First-principles data

Q: What does r²SCAN+U give for orthorhombic GaNiTlO4 [Imma, No. 74]?
A: The computed smallest direct gap is 0.89 eV and the computed SOC-corrected band gap is 0.90 eV.